First-principles data

When V_O + S near the interface of a-HfO₂ on a-In₂O₃ (0.6 Å into the amorphous In2O3 from interface 1) is calculated with HISS (remark: one site in one model; a lower structure may be missing; the passivant doesn't stay bonded at the defect; not checked against measurements), the passivation reaction energy (negative if exothermic) exchanging atoms with orthorhombic S8 (Fermi level at mid-gap of amorphous In2O3) is -1.22 eV and the ΔE for passivation by H₂S with H₂ released, negative if exothermic, E_F at mid-gap of a-In₂O₃ is -0.72 eV.
When a Si dangling bond (backed by three N) with added S near the interface of SiO2 on Si3N4 (2.0 Å into the amorphous Si3N4 from interface 1) is calculated with HSE (remark: one site in one model; the site was built around H, so may be tight; a lower structure may be missing; not checked against measurements), the passivation reaction energy (negative if exothermic) exchanging atoms with orthorhombic S8 (Fermi level at mid-gap of amorphous Si3N4) is -1.59 eV and the ΔE for passivation by H₂S with H₂ released, negative if exothermic, E_F at mid-gap of a-Si₃N₄ is -1.16 eV.
We ran r²SCAN on an ordinary bond between two Si atoms with extra S close to where SiO₂ meets the (001) face of silicon (interface model 3) (1.6 Å into the Si from interface 1) (remark: one site in one model; not checked against measurements) and found that its passivation reaction energy (negative if exothermic) exchanging atoms with orthorhombic S8 (Fermi level at mid-gap of Si) is -0.62 eV and its passivation reaction energy (negative if exothermic) from H2S, releasing H2 (Fermi level at mid-gap of Si) is -0.34 eV.
When a Si dangling bond (backed by two Ge and one Si) with added S near the interface of HfO2/SiO2 on Si0.75Ge0.25(001) strained to Si (0.6 Å into the Si0.75Ge0.25 from interface 4, the lower (001) face of Si0.75Ge0.25 against SiO2) is calculated with r²SCAN (remark: one site in one model; the site was built around H, so may be tight; a lower structure may be missing; the passivant also bonds to other atoms; not checked against measurements), the passivation reaction energy (negative if exothermic) exchanging atoms with orthorhombic S8 (Fermi level at mid-gap of Si0.75Ge0.25) is -1.00 eV and the passivation reaction energy (negative if exothermic) from H2S, releasing H2 (Fermi level at mid-gap of Si0.75Ge0.25) is -0.72 eV.
When an O vacancy with added S near the interface of amorphous HfO2 on amorphous InGaZn4O7 (0.2 Å into the amorphous HfO2 from interface 1) is calculated with HISS (remark: one site in one model; the defect moves or rebonds away from this site; a lower structure may be missing; includes a wider rearrangement of the stack; not checked against measurements), the passivation reaction energy (negative if exothermic) exchanging atoms with orthorhombic S8 (Fermi level at mid-gap of amorphous InGaZn4O7) is -0.74 eV and the ΔE for passivation by H₂S with H₂ released, negative if exothermic, E_F at mid-gap of a-InGaZn₄O₇ is -0.25 eV.
We ran HISS on V_O + S near the interface of a-SiO₂ on a-InGaZnO₄ (1.2 Å into the amorphous InGaZnO4 from interface 2) (remark: one site in one model; includes a wider rearrangement of the stack; a lower structure may be missing; not checked against measurements) and found that its passivation reaction energy (negative if exothermic) exchanging atoms with orthorhombic S8 (Fermi level at mid-gap of amorphous InGaZnO4) is -0.23 eV and its ΔE for passivation by H₂S with H₂ released, negative if exothermic, E_F at mid-gap of a-InGaZnO₄ is 0.26 eV.
We ran HSE on V_O + S near the interface of a-HfO₂ on a-InGa₃Zn₂O₈ (0.7 Å into the amorphous InGa3Zn2O8 from interface 1) (remark: one site in one model; a nearby site is lower; a lower state of another sort isn't counted; a lower structure may be missing; includes a wider rearrangement of the stack; not checked against measurements) and found that its passivation reaction energy (negative if exothermic) exchanging atoms with orthorhombic S8 (Fermi level at mid-gap of amorphous InGa3Zn2O8) is -1.86 eV and its ΔE for passivation by H₂S with H₂ released, negative if exothermic, E_F at mid-gap of a-InGa₃Zn₂O₈ is -1.43 eV.
When V_O + S near the interface of a-Al₂O₃ on a-InGaZn₄O₇ (0.2 Å into the amorphous Al2O3 from interface 1) is calculated with HSE (remark: one site in one model; a nearby site is lower; a lower state of another sort isn't counted; a lower structure may be missing; not checked against measurements), the passivation reaction energy (negative if exothermic) exchanging atoms with orthorhombic S8 (Fermi level at mid-gap of amorphous InGaZn4O7) is 0.55 eV and the ΔE for passivation by H₂S with H₂ released, negative if exothermic, E_F at mid-gap of a-InGaZn₄O₇ is 0.98 eV.